{"compound": "La2Au4ZnSi3", "space_group": "P-4m2", "method": "DFT (r2SCAN)", "resistivity times mean free path along worst axis [×10⁻¹⁶ Ω m²]": 25.9}
{"compound": "Na3AmI6", "space_group": "C2", "method": "r2SCAN+rVV10", "net moment [μB per atom]": 0.0}